Computed values

| crystal | case | theory | remark | result |
|---|---|---|---|---|
| a-SiO2 with a surface OH coverage of 4.1 per nm² | reaction O-H* + Hf(OiPr)4 → O-Hf(OiPr)3* + iPrOH (Hf(OiPr)4 = tetraisopropoxohafnium) at a full inhibitor layer of (dimethylamino)trimethylsilane (bound by SiMe3(NMe2) + H* → SiC3H9* + C2H7N; 2.8 per nm²), 1.45 nm² cell | r²SCAN+rVV10 | not checked against measurements; one patch of a glass that a learned potential made; the slab has a lower form | saddle-point energy relative to the isolated reactants 0.34 eV; activation energy from the adsorbed state 1.17 eV; shift of the transition-state energy by the inhibitor, inhibited less uninhibited surface, each at its best site 1.66 eV; ΔE, separated reactants → adsorbed products 0.18 eV; reaction energy including product desorption, relative to the separated reactants 0.36 eV |
| bare (100) face of TiN | reaction MoO2Cl2 → MoO2Cl* + Cl* at a full inhibitor layer of hexanethiol (bound by HexSH → C6H13S* + ½ H2; 5.6 per nm²), 1.78 nm² cell | r²SCAN+rVV10 | not checked against measurements; from a constrained structure, not a true saddle; the inhibitors move aside, over an unknown barrier; the top may be a constrained point on the way into the layer | saddle-point energy relative to the isolated reactants 1.73 eV; shift of the transition-state energy by the inhibitor, inhibited less uninhibited surface, each at its best site 5.68 eV |
| bare Cu(111) | reaction [C4H10N]* + HfCp(NMe2)3 → NMe2* + [C4H10N]Hf(C5H5)(NMe2)2 (HfCp(NMe2)3 = (cyclopentadienyl)tris(dimethylamido)hafnium) at a full inhibitor layer of butylamine (bound by BuNH2 → C4H10N* + ½ H2; 6.1 per nm²), 1.48 nm² cell | optB88-vdW//r²SCAN+rVV10 | not checked against measurements; a surface atom is drawn up, over an unknown barrier; an inhibitor lifts off the surface, over an unknown barrier; from a constrained structure, not a true saddle | saddle-point energy relative to the isolated reactants 2.09 eV; activation energy from the adsorbed state 2.75 eV |
| clean tungsten (110) surface | reaction HfCl4 → HfCl3* + Cl* at a full inhibitor layer of (dimethylamino)trimethylsilane (bound by SiMe3(NMe2) → SiC5H14N* + ½ H2; 2.0 per nm²), less one molecule per cell,, 1.48 nm² cell | rev-vdW-DF2//r²SCAN+rVV10 | not checked against measurements | saddle-point energy relative to the isolated reactants -3.05 eV; activation energy from the adsorbed state 0.25 eV; shift of the transition-state energy by the inhibitor, inhibited less uninhibited surface, each at its best site -0.43 eV; ΔE, separated reactants → adsorbed products -3.11 eV |